{"formula": "an O vacancy near the interface of HfSiO4 on Si(001)", "case": "0.7 Å into the amorphous HfSiO4 from interface 2, the lower (001) face of Si against HfSiO4, total charge +1, reaction: H in the O vacancy → the vacancy + H on a nearby anion", "xc": "r2SCAN meta-GGA", "remark": "one path at one site in one model; not checked against measurements", "forward barrier [eV]": 1.95, "reverse barrier [eV]": 0.94, "reaction energy (final less initial state) [eV]": 1.01}
{"formula": "a Si dangling bond (backed by two C and one O) near the interface of SiO2 on 3C-SiC(001)", "case": "0.7 Å into the 3C-SiC from interface 1, total charge 0, reaction: Si• + H2 → Si-H + H", "xc": "RPBE", "remark": "one path at one site in one model; the same calculation in HSE06 missed its lab check", "forward barrier [eV]": 0.86}
{"formula": "Ga DB backed by three N atoms near the interface of SiO2 with the polar faces of GaN", "case": "0.7 Å into the GaN from interface 1, the Ga face, (0001), of GaN against SiO2, total charge 0, reaction: among the atoms of Ga-H + HF, a step that breaks Ga-O and F-H and forms Ga-F and H-H", "xc": "r2SCAN+rVV10", "remark": "one path at one site in one model; a more direct path may be much lower; the H2 is bound to the site; an end point may not be fully relaxed; the top is that of the reactants' approach, before the bond breaks; the climb out of an intermediate well exceeds this barrier; more than one step, with one saddle converged; not checked against measurements", "forward barrier [eV]": 0.29}
{"formula": "Si dangling bond, Si_3 backbonds, near the SiO2/Si0.75Ge0.25(001) interface with Si0.75Ge0.25 pseudomorphic to Si", "case": "0.8 Å into the Si0.75Ge0.25 from interface 2, total charge 0, reaction: Si-F → bare Si + F in a nearby bond", "xc": "HSE06 hybrid DFT", "remark": "one path at one site in one model; the bonds that change differ from those named; not checked against measurements", "forward barrier [eV]": 2.56}